First-principles data

When Ni₂GeS₄ in I4̄2m, No. 121 is calculated with DFT (PBEsol), the energy of formation is -0.32 eV/atom.

We ran r2SCAN+D3(BJ)-ATM on aluminium niobate in P2/c, No. 13 and found that its energy of formation is -3.10 eV/atom.

When MgZr₃Au₂NiAl₂ in Amm2, No. 38 (same cell size and shape as MgZr₃Ir₂NiAl₂) is calculated with r2SCAN meta-GGA, the mean distance to the nearest neighbour is 2.620 Å and the mean distance from the Au site to its 9 nearest neighbours is 2.800 Å.

When Al4P3As in P-4m2 is calculated with OFR2, the volume is 20.9 Å³/atom.

When Ba₃Zn₂P₄ in C2/m, No. 12 is calculated with HISS, the calculated band gap is 0.43 eV.

We ran DFT (PBEsol) on Sc₃CuO₆ in P1̄, No. 2 ((010)-plane biaxial strain: +1.5%) and found that its lowest optical phonon at the zone centre (negative if imaginary) is 149.4 cm⁻¹.

When GaBP₂ in P4̄m2, No. 115 (pressurized to 2 GPa) is calculated with HSE06 hybrid DFT, the volume is 15.4 Å³/atom.

When EuAuGe in P6̄m2, No. 187 is calculated with DFT (PBEsol), the mean Fermi velocity is 1.542 10⁵ m/s, the spin polarisation near the Fermi level is 80.09 % and the largest spin moment on one atom is 6.727 μB.

When WNi3Zn2 in P4/mmm is calculated with r2SCAN meta-GGA, the volume is 12.1 Å³/atom.

We ran r2SCAN+D3(BJ) on CsGeAs in P3m1, No. 156 and found that its volume is 30.7 Å³/atom.

We ran HSE06 hybrid DFT on CaIr₂Ge₂ in Fmmm, No. 69 and found that its volume is 17.9 Å³/atom.

When GdCuOSe in P4/nmm, No. 129 (ε = +2.25% along [100], all other strain components zero) is calculated with HSE06 hybrid DFT, the calculated band gap is 2.12 eV.

When In2Ga2AlAs2Sb3 in Cm is calculated with HSE06 hybrid DFT, the calculated band gap is 0.75 eV.

We ran r2SCAN meta-GGA on Zr3In2Zn in P4/mmm and found that its calculated band gap is 0.00 eV.

We ran PBEsol+U on Au₂MnZrSe₄ in Fmm2, No. 42 and found that its net moment is 0.00 μB/atom.

We ran DFT (PBEsol) on Hf₂WPd in P4/mmm, No. 123 ([110] axis strained uniaxially by +3%) and found that its lowest optical phonon at the zone centre (negative if imaginary) is 86.56 cm⁻¹.

We ran HSE06 hybrid DFT on Au₂Zn in I4/mmm, No. 139 and found that its volume is 16.4 Å³/atom.

We ran MACE-MPA-0 (machine-learned potential) on Sc₂ZnGeN₄ in I4̄, No. 82 and found that its volume is 13.2 Å³/atom.

When Ba₃HfZr₂O₉ in P3̄m1, No. 164 is calculated with MACE-MPA-0 (machine-learned potential), the lowest optical phonon at the zone centre (negative if imaginary) is 82.45 cm⁻¹.

When tetradymite-type Hf₂PTe₂ is calculated with HSE06+D3(BJ), the lowest optical phonon at the zone centre (negative if imaginary) is 75.40 cm⁻¹.

When MoNi6Al in P4/mmm is calculated with DFT (PBEsol), the calculated band gap is 0.00 eV.

When YSc₂AlN₄ in R3̄m, No. 166 ((101̄0)-plane biaxial strain: +0.8%) is calculated with M06-SX, the calculated smallest direct gap is 2.625 eV.

We ran LAK on Mg₅Li in P6̄2m, No. 189 and found that its energy of formation is -0.03 eV/atom.

When Hf2N2Se in P63/mmc (+0.75% biaxial strain in the (0001) plane) is calculated with PET-OMat-S (machine-learned potential), the volume is 15.2 Å³/atom.